DFT results

At the r²SCAN level, Sb as a dilute alloying solute in K2NiF4-type SRO214 (remark: it replaces Ru; with a chemical potential of -0.86 eV for the replaced atom) shows a dissolution energy from the elemental solute of -2.04 eV.
According to r²SCAN, a neutral oxygen vacancy defect (Vac_{O}) in tetragonal ordered Sr₀.₈Ca₀.₂O (#87) (2b position, fractional coordinates (0, 0, 0.5), oxygen-rich conditions) has a formation enthalpy of 6.90 eV.
According to r²SCAN, orthorhombic titanium zinc nitride Ti₄ZnN₂ (#63) has a formation energy from the elements of -1.28 eV atom⁻¹.
At the r2SCAN+U level, a neutral iron vacancy defect (Vac_{Fe}) in triclinic Fe₂MgO₈P₂ (#1) (Wyckoff position 1a at (0.65, 0.8, 0.75), Fe-rich limit) shows a formation enthalpy of 1.82 eV.
According to HSE06, the hydrogen–nitrogen complex (Hᵢ–N_{C}) in 3C-carborundum has a total magnetisation (charge state +2) of 0 μ_B and a total magnetisation (charge state 0) of 0 μ_B.
According to r2SCAN with HSE06 band edges, Sm on Cu's site in Cu4Zr7S16 (R3m) (site 3a at 0 0 0.29, in the growth that favours it most) (remark: further charges may be stable) has a formation energy in the +2 charge state with the Fermi level at the valence band maximum of -1.82 eV, a formation energy in the +1 charge state with the Fermi level at the valence band maximum of -0.76 eV and a formation energy in the 0 charge state with the Fermi level at the valence band maximum of 0.32 eV.
According to r2SCAN+U, the (111) surface of CoF2 (Fm-3m) (ending in F over Co) has a bulk CBM minus lowest unoccupied surface-state energy of 0.15 eV and a mean of the two principal surface stresses (tension positive) of 3.3 N/m.
At the r2SCAN+rVV10 with HSE06 band edges level, tellurium-site fluorine (F_{Te}) in monoclinic copper cadmium aluminum telluride CuCdAlTe₃ (#8) (on the 2a site, fractional coordinates 0.83, 0, 0.61) shows a (−1/+1) charge transition level above the VBM of 0.64 eV and a (−1/+1) charge transition level below the CBM of 0.87 eV.
At the r2SCAN+U level, a neutral oxygen vacancy defect (Vac_{O}) in monoclinic Cr₂O₁₁P₃ (#15) (Wyckoff site 8f, x = 0.09, y = 0.15, z = 0.21, O-rich chemical potential) shows a formation enthalpy of 2.11 eV.
According to r2SCAN+U+rVV10, orthorhombic ClHMnO(100) surface (#62) (outermost layer Cl (out of OHCl), subsurface Mn, OH (out of OHCl), OHCl, Mn, Mn, OHCl and OHCl) has a surface energy per unit area of 0.62 J/m^2.
According to r²SCAN, the (111) surface of Ce3Ga (Pm-3m) (ending in Ce3Ga over Ce3Ga) has a surface energy per unit area of 1.01 J/m^2.
According to r²SCAN, Ag2CuPSe4 (I-4) has a shortest P–Se bond length of 2.25 Å, a shortest Cu–Se bond length of 2.39 Å and a shortest Ag–Se bond length of 2.63 Å.
According to r2SCAN+rVV10, a random alloy of Ba4GeAs3P (P-43n) has a formation energy from the elements of -1.19 eV atom⁻¹.
At the CCSD(T) embedded in RPA+ level, migration of the platinum interstitial in zinc-blende boron nitride (q=0) (remark: HSE06's own value at that k-point differs by 0.35 eV from that with the cell's usual sampling, so the defect's levels disperse or its state differs; It changes RPA+ by unusually much, and no larger region or basis confirmed that; this method missed its lab check) shows a barrier to long-range migration in 3D of 3.83 eV.
According to r2SCAN+U, triclinic copper nickel oxide CuNi₉O₁₀(22̄1) surface (#2) (outermost layer CuNi₉O₁₀, subsurface CuNi₉O₁₀, from the bulk band edges) has an EA of 3.56 eV.
At the HSE06 level, migration of the fluorine interstitial in zinc-blende boron monoarsenide (q=-1) (remark: this method missed its lab check) shows a barrier to long-range migration in 3D of 0.89 eV.